When a neutral S interstitial in Sc2ZrS3 (P63/mmc) (36-atom cell) is calculated with LDA, the density of states within about 0.4 eV of the Fermi energy is 0.511 states/eV per atom.

We ran r2SCAN on KRhSe2 (R-3m) and found that its calculated direct band gap is 1.228 eV.

We ran rVV10 on ThOHCl (R-3m) and found that its ΔH_f is -2.50 eV/atom.

We ran r2SCAN+SOC on a neutral In vacancy in BaPt4In (F-43m) (24-atom cell) and found that its density of states within about 0.4 eV of the Fermi energy is 0.463 states/eV per atom.

We ran r2SCAN on Mg6FePd5In2 (P1) (closely spaced impurity pair) and found that its shortest Fe–Fe distance is 2.545 angstrom.

When Zn4Se3Te (I-42m) is calculated with mBEEF, the calculated largest gap near E_F is 1.873 eV and the calculated highest occupied to lowest unoccupied eigenvalue gap is 1.873 eV.

We ran r2SCAN+SOC on the (110) surface of IrGaGe2 (Cmcm) (7.1 Å film) and found that its density of states within about 0.2 eV of the Fermi energy is 0.352 states/eV per atom.

We ran r2SCAN on Ni2AuAgSn4 (C2/m) and found that its density of states within about 0.4 eV of the Fermi energy is 0.422 states/eV per atom, its shear modulus (VRH average) is 40.07 GPa, its Hill-averaged Young's modulus is 106.1 GPa, its Voigt-Reuss-Hill Poisson ratio ν_VRH is 0.324, its speed of sound (longitudinal, polycrystalline) is 4.029 km/s and its polycrystalline transverse sound velocity is 2.056 km/s.

When a (101)-oriented film of BaSr2In3 (~8 Å slab cut parallel to the {310} planes of the cubic parent structure) is calculated with HSE06, the calculated band-gap energy is 0.00 eV.

When a (10-10)-oriented film of Rb2LiCrI6 (approximately 14 Å thick, indexed in the ordered unit cell, with Cl on the outermost I sites) is calculated with PBEsol, the largest on-site spin moment is 2.847 μB.

When a neutral C vacancy in Sc4GeCBi (P21/m) (28-atom cell, from the pure elements) is calculated with r2SCAN, the E_form is 2.35 eV.

When Sr2GeAsSb (P-1) is calculated with PET-OMat-S (machine-learned potential), the average volume per atom is 32.6 A^3/atom.

We ran vdW-DF3-opt2 on BaCu3O4 (Pm-3n) and found that its density of states within about 0.4 eV of the Fermi energy is 0.602 states/eV per atom.

When K2CdGeSe2S2 (C2) is calculated with LDA (remark: doubtful: it includes the strain energy of another functional's geometry), the mixing enthalpy with respect to I-42m K2CdGeSe4 and I-42m K2CdGeS4 is 5.565 meV per atom.

We ran PBEsol on Y5CuIn4 (P4/mmm) and found that its average volume per atom is 24.4 A^3/atom.

We ran r2SCAN on an Au dopant on a Cu site (Au_Cu) in Y2PdCuAl4 (Amm2) (1 out of 4) and found that its unit cell dimension a is 6.821 angstrom, its unit cell dimension b is 4.278 angstrom, its lattice parameter c is 10.23 angstrom, its ⟨d_NN⟩ (dopant site, 9-fold coordination) is 2.791 angstrom and its relative variation of the volume per atom is 0.786 %.